First-principles data

Calculations on Zn diffusing by the vacancy mechanism in hexagonal pentatitanium trisilicide (P63/mcm) (Ti-site substitutional–vacancy pair, vacancy also on the Ti site) with RPBE on r²SCAN geometries (remark: not checked against measurements) yield a solute–vacancy binding energy (positive = attractive) of 0.29 eV.
With r2SCAN, we obtain for the asymmetric 48.9° grain boundary (1 -4 0)/(-10 -2 7) (Σ51) in bcc Ta (remark: not checked against measurements; a lower structure may exist; may depend on the cell's size) a GB energy of 1.44 J/m^2.
Calculations on polar orthorhombic (Pca21) Hf0.5Zr0.5O2 (Hf16Zr16O64 SQS supercell, one configuration, matched to the polar phase's (111) plane at +1% biaxial strain, own lowest-energy orientation) with r²SCAN+rVV10 (remark: not checked against measurements) yield a computed energy band gap of 4.55 eV.
Calculations on the reaction N-H* + HfCpCl3 → N-Hf(C5H5)Cl2* + HCl (HfCpCl3 = trichloro(cyclopentadienyl)hafnium) on amorphous Si3N4 with 4.3 NH2 and 4.3 NH per nm² (1.16 nm² cell, gas at 10 Pa) with transition-state theory on rev-vdW-DF2//r²SCAN+rVV10 (remark: this method missed its lab check on sticking probabilities; its edge-sharing tetrahedra may be unusually reactive; one patch of a glass that a learned potential made; the slab has a lower form) yield an Arrhenius activation energy E_a with the adsorbed state as initial state, T = 250 °C of 0.67 eV, a base-10 logarithm of the unimolecular rate constant from the adsorbed state in s⁻¹ at 250 °C of 5.7 and a log10 of the reactive uptake coefficient at 250 °C of -3.0.
Calculations on the gas-phase dissociative electron attachment e⁻ + Mg(OMe) → Mg + OCH3⁻ with CCSD(T)//ωB97X-D3(BJ) (remark: not checked against measurements) yield a thermodynamic threshold energy at 0 K of 1.02 eV.
Calculations on an isolated neutral Xe–Bi atom pair (energies in the center-of-mass system, classical scattering by the repulsive branch of the lowest state identified) with scalar-relativistic CCSD(T) (remark: not checked against measurements) yield a momentum-transport cross section for collisions at 100 eV of 6.67 Å² and a momentum-transport cross section for collisions at 300 eV of 4.22 Å².
With r2SCAN, we obtain for an extra Mg atom in fluorosilicate glass (SiOF) with 7% F (E_F − E_VBM = E_g/2) (remark: not checked against measurements; the glass is a bond-switching model) a q of the most stable charge state of 2 e.
With r²SCAN + Landauer transport, we obtain for the Al-doped Σ13 (431)[-111] symmetric tilt GB in fcc Cu (sitting substitutionally on Cu positions, solute excess counted as 3.07 solute atoms per nm²) (remark: this method missed its lab check on pure metals' clean boundaries; may not be converged) a solute contribution to the specific grain boundary resistance of 0.042 fΩ m², a resistance-area product of 0.183 fΩ m², a 1 − T̄ (T̄ = mean electron transmission probability) of 17.5 % and an area-normalised Landauer conductance, G/A of 0.9545 ×10¹⁵ S/m².
With B2GP-PLYP-D3(BJ)//ωB97X-D3(BJ), we obtain for the gas-phase dissociative electron attachment e⁻ + GaEtCl2 → GaCl2⁻ + C2H5 (remark: not checked against measurements) a thermodynamic threshold energy at 0 K of -0.02 eV.
With rev-vdW-DF2, we obtain for CH3NC(CH3)(O)NCH3* + O* -> CH3NC(CH3)(O)NCH2* + OH* on Co (0001) (remark: this method missed its lab check) an activation energy relative to the separately adsorbed reactants of 1.26 eV.
Calculations on a bilayer of H-MoSTe (S-Mo-Te from the bottom) on WSe2 with its upper layer shifted 7/12 of the cell's long diagonal from AbA AcA stacking (sites lettered from the bottom, anions in capitals, strained to a common lattice, AbA BaB is at 1/3) with r²SCAN+rVV10 (remark: not checked against measurements) yield an energy measured from that of the AbA BaB registry of 17.03 meV per unit cell, a vertical distance between the nearest atomic planes of adjacent layers of 3.220 angstrom and a change in electrostatic potential from the bottom vacuum to the top vacuum of 1393.8 mV.
With r²SCAN-D4//ωB97X-D3(BJ), we obtain for the gas-phase dissociative ionization e⁻ + TiF3Cl → TiF2Cl⁺ + F + 2 e⁻ (remark: not checked against measurements) a thermodynamic threshold energy at 0 K of 14.83 eV.
With HSE06-D3//r²SCAN+rVV10, we obtain for NH2 on amorphous SiO2 with 4.1 OH/nm² (intact molecule, surface coverage 0.69 nm^-2) (remark: the same calculation in r2SCAN+rVV10 missed its lab check; one small patch, and a learned potential made the glass; the surface is metastable, as it has a lower form) an E_ad (negative values indicate attraction to the surface) of -0.74 eV.
With optB86b-vdW, we obtain for 2L PtSe2 with antiparallel AbC-AcB stacking order (+2% in-plane biaxial strain, sites labeled bottom to top, uppercase for anions and lowercase for cations) (remark: not checked against measurements; sensitive to the choice of valence shells) a vertical distance between the nearest atomic planes of adjacent layers of 2.743 angstrom.
Calculations on the aqueous ionization of [Sb(OH)2(H2O)2]⁺ to [Sb(OH)3] and H⁺ accompanied by H2O loss with PBE0-D3(BJ)/SMD//B3LYP-D4 with 12 explicit outer waters (remark: the same calculation in ωB97M-V/SMD missed its lab check; the method's mean absolute error on like measurements is 2.2 log units) yield a −log K_a at 25 °C of 0.8.
Calculations on the reaction Si-O + HF → Si-F + H-O of one molecule with one Si-O bond in hydrogen-free silicon oxycarbide glass with 9 atomic percent carbon (simulated as Si42C10O64) (one bond chosen as representative, 1.61 Å long, coordination 4 O at the attacked Si and 2 Si at the leaving O, angle at that O 122°) with rev-vdW-DF2 on r²SCAN+rVV10 geometries (remark: not checked against measurements; the glass is a bond-switching model) yield a pre-reactive complex energy relative to the separated reactants (free molecule and empty glass) of -0.38 eV.
With r2SCAN, we obtain for half-Heusler MgPdSb (remark: not checked against measurements) an electron-phonon coupling parameter of 0.357, a transport e-ph coupling strength λ_tr of 0.355 and a logarithmic average phonon frequency ω_log of 13.3 meV.
With HSE06, we obtain for one added water molecule (whole or as two hydroxyls) in amorphous In-Zn oxide (In:Zn = 5:1) (at a site beside a void where it rests at charge 0 as two hydroxyls, with O bonded to In at 2.23 Å, In at 2.32 Å, In at 2.50 Å, and O bonded to In at 2.14 Å, In at 2.31 Å, In at 2.41 Å) (remark: a learned potential made the glass; not checked against measurements, and a related check on crystals missed; one site in one model) an energy of the hydroxyl pair with respect to the undissociated molecule of -0.34 eV.
Calculations on an S atom (in CH3S; bonded to C, and to 3 Ru of the surface) of reacted MeSH (split into CH3S (on Ru) and H (on Ru)) on pristine ruthenium (0001) substrate (coverage 0.99 × 10¹⁴ cm⁻²) with PBEsol ΔSCF on r²SCAN+rVV10 geometries (remark: not checked against measurements; other products may be lower) yield a core-level S 2p3/2 binding-energy shift (relative to S bonded to H and C in gaseous MeSH, after adding the adsorbate-free surface's work function) of -1.33 eV.
With LAK + Landauer transport, we obtain for 11 atomic planes of B1 TaN(111), Ta-terminated, between CsCl-type RuAl(110) electrodes (written from the bottom layer up, lattice-matched with 8:12:8 surface cells, strains up to 3%, close-packed rows misoriented by 7° at the lower interface and 7° at the upper) (remark: the same calculation in r2SCAN missed its lab check on sharp joins of pure metals; an idealized interface; a layer is distorted or partly rebuilt) a resistance-area product of 4.83 fΩ m², a 1 − T̄ (T̄ = mean electron transmission probability) of 86.8 % and an area-normalised Landauer conductance, G/A of 0.1797 ×10¹⁵ S/m².
Calculations on a vacancy of N next to interstitial H in wurtzite AlN (P63mc) (in its lowest form at each charge) with HSE06 (remark: not checked against measurements) yield a relaxation volume ΔV_rel of the -1 charge state, Fermi energy at the valence band edge of 2.7 Å³, an Ω_rel for q = -1 with E_F at the conduction-band minimum of -4.3 Å³, a strain derivative of the defect formation energy, dE_f/dε, for biaxial tension in the (001) plane, q = -1, E_F at the VBM of -88 meV/%, a strain sensitivity of the defect formation energy under [100] uniaxial tensile stress, signed minimum over orientations (q = -1, Fermi level at VBM) of -51 meV/% and a max ∂E_form/∂ε for [100] uniaxial stress, tension positive, maximum taken over orientations, charge state q = -1, ε_F = VBM of -8 meV/%.
Calculations on the gas-phase reaction BCl(OiPr)2 → BCl(OiPr) + OiPr with a collision-limit estimate on ωB97M(2)//PBE0-D3(BJ) (remark: not checked against measurements) yield a log10 of an upper bound on the high-pressure rate constant in s⁻¹ at 200 °C of -42.5, a log10 of an upper bound on the high-pressure rate constant in s⁻¹ at 300 °C of -31.4 and a log10 of an upper bound on the high-pressure rate constant in s⁻¹ at 400 °C of -23.7.
With HSE06-D3(BJ)//r²SCAN+rVV10, we obtain for the etch step (*Si)2(*SiH)SiF + HF(g) → (*Si)2SiF2 + *SiH2 (HF breaking the Si-Si dimer bond) on (2×1)-reconstructed Si(100) carrying one H on every dimer atom (surface area of 1.18 nm² per cell) (remark: not checked against measurements) a reactant adsorption energy before reaction (negative means binding) of -0.33 eV and a reaction energy referenced to the separated reactants of -1.38 eV.
With ωB97M-V/SMD//B3LYP-D4, we obtain for the third intermediate in the aqueous cleavage of the Si-O bond of Si(NH2)3-OSiH3 (a cluster model of silicon oxynitride) by acid hydrolysis with H3O⁺ (3 further explicit waters, etchant at 1 mol/L, associative path; at this point: adduct) a Wiberg bond index of the Si–O bond to the leaving group of 0.58, an IAO partial charge of the central Si of 1.78 e and a leaving-oxygen IAO charge of -1.04 e.